{"compound": "initially bare InP(110), after adsorbing 16.3 F per nm²", "system": "removal of one surface atom as PF3(g), 1.47 nm² cell", "method": "HSE06//r²SCAN+rVV10", "remark": "not checked against measurements; a rebuilt layer, which a real surface needn't reach; an upper bound", "E_rem, lowest value among the sites found, any ligands sourced from the surface [eV]": 0.05}
{"compound": "Ta", "space_group": "No. 229", "system": "unsupported (110) film with a thickness of 1.17 nm, made, 5 atomic planes, ordered array of 6.5 O adatoms per nm² on the upper surface", "method": "PBEsol on rescaled r²SCAN geometries", "remark": "this method missed its lab check on elements' work functions", "work function Φ averaged over both faces [eV]": 4.80}